Al3As2CuSe2 (P-4m2) by r2SCAN meta-GGA → calculated VBM–CBM gap 1.40 eV
Hf2NZn (P6_3/mmc) by r2SCAN meta-GGA → D_calc 11.67 g cm⁻³, E_compound − E_competing phases 96 meV/atom, cohesive energy 5.79 eV/atom, total DOS at the Fermi energy 0.37 per eV per atom
cubic CaF2 by r2SCAN+rVV10 → ΔEf -4.29 eV/atom [measured: formation enthalpy = -1219.6 kJ/mol]
AlLi5O4 (Pmmn) by r2SCAN meta-GGA → lattice contribution to the thermal conductivity at 300 K, maximized over direction (Boltzmann equation, r2SCAN functional) 10.39 W/m-K